We ran r²SCAN+rVV10 on the reaction F(g) → F(surface) on F-covered 4H-SiC(11-20) (bare starting surface, 18.6 F nm⁻²) (in-plane supercell area: 1.07 nm2) (remark: this method missed its lab check on metals; a rebuilt layer, which a real surface needn't reach) and found that its mean reaction energy (from zero up to this coverage) is -5.11 eV.